Simulation summary

| Crystal | Space group | System | Theory | Remark | Result |
|---|---|---|---|---|---|
| Hf0.619W0.381Se2 | P-3m1 | random alloy | r2SCAN+rVV10 | - | enthalpy of formation -1.1 eV atom⁻¹ |
| Sr<sub>2</sub>MnTe<sub>2</sub>F<sub>2</sub> | P-4m2 | (201) surface plane, Sr termination above a half-occupied layer of F and Te, from the bulk band edges | hybrid DFT (HSE06) | - | ionization potential 3.2 eV |
| lithium tantalum oxide Li<sub>7</sub>TaO<sub>6</sub> | R3 | nickel substituting for lithium (Ni<sub>Li</sub>), site multiplicity 9, Wyckoff letter b, coordinates 0.02, 0.73, 0.56 | DD-RSH-CAM | further charges may be stable | (0/-1) CTL above the VBM 7.72 eV; (0/-1) CTL below the CBM 0.46 eV |
| double perovskite NiMnSc<sub>2</sub>O<sub>6</sub> | - | (111) surface plane, 3 O termination above 2 O | r2SCAN+U | - | change in distance of the outermost O atoms from the slab midplane on relaxation -0.09 angstrom |
| Cr1.5V1.5Ge | Pm-3n | random alloy | DFT (r2SCAN) | - | heat of mixing -28.7 meV atom⁻¹; Ω (regular solution model) -0.153 eV per shared site; spin magnetisation per atom 0.00 μ_B/atom; ρ 7.45 g/cm³; unit-cell volume increase over the Vegard value -2.9 % |
| YAu2Ga | P63/mmc | (0001) surface, ending in half a plane of Au over Y | DFT (r2SCAN) | - | work function φ 3.7 eV |
| scandium molybdenum fluoride ScMoF<sub>6</sub> | Fm-3m | (110) surface plane, a half-occupied layer of F termination above ScMoF<sub>2</sub> | r2SCAN+U | - | sphere-integrated magnetisation of the outermost molybdenum atoms 1.52 Bohr magnetons |
| Tl2TeF | C2/m | - | r2SCAN+rVV10 | - | calculated E<sub>gap</sub> 1.2 eV |
| Ba<sub>1.3</sub>Sr<sub>0.7</sub>CuO<sub>3</sub> | Immm | substitutionally disordered alloy | DFT (r2SCAN) | - | enthalpy of formation -2.2 eV atom⁻¹ |
| SO<sub>3</sub> | P2<sub>1</sub>/c | (100) surface plane, a half-occupied layer of O termination above a half-occupied layer of S, a half-occupied layer of O, a half-occupied layer of S, a half-occupied layer of O and 2 O, from the bulk band edges | hybrid DFT (HSE06) | - | electron affinity (EA) 3.1 eV |
| AgBiP2S6 | P-1 | F on S's site, site 2i at 0.18 0.82 0.08 | r2SCAN+rVV10 with HSE06 band edges | - | (+1/-1) CTL above the VBM 1.49 eV; (+1/-1) CTL below the CBM 0.42 eV |
| hafnium oxide HfO<sub>2</sub> | Pca2<sub>1</sub> | lanthanum substituting for hafnium complexed with fluorine substituting for oxygen (La<sub>Hf</sub>–F<sub>O</sub>) | DFT (r2SCAN) | - | (+1/0) CTL above the VBM 0.00 eV; (0/-2) CTL above the VBM 4.68 eV |